Computed values

## Pd₆MnV₂ (No. 12)
SevenNet-l3i5 (machine-learned potential) results
formation energy: -0.2 eV/atom

## InTeS (No. 63)
LDA results
formation energy: -0.4 eV/atom

## RhAgCo₆Ir₄ (No. 42)
r2SCAN results
remark: doubtful: it includes the strain energy of another functional's geometry
formation energy: 0.2 eV/atom

## ZnCdO₂ (No. 33)
PBEsol results
formation energy: -1.2 eV/atom